Formula	Space group	Theory	Mean distance d$_{avg}$ of the 4 nearest atoms from the Mg site [Å]
Mg$_4$SSe$_3$	Cm, #8	r2SCAN meta-GGA	2.545